Computed values

Bi2FeHfO6 (P2_1/c), tin on the bismuth site, sublattice concentration 1/8 by revPBE0 (remark: doubtful: the result may owe much to the strain of another method's geometry) => computed widest gap near the Fermi level 1.237 eV, computed gap between filled and empty levels 1.237 eV
Hf5Se4 (I4/m), iodine on the selenium site, sublattice concentration 1/12 by r2SCAN+SOC => density of states within about 0.4 eV of the Fermi level 0.446 states/eV per atom
PRuTi (P31m), tellurium on the phosphorus site (next to 6 Ru and 3 Ti), sublattice concentration 1/9 by DFT (LDA) (remark: doubtful: it includes the strain energy of another functional's geometry) => substitution energy 3.01 eV
LiLuSTe (P3m1), (11-20) surface, 8.2-Å-thick slab by DFT (LDA) => ionization potential 5.50 eV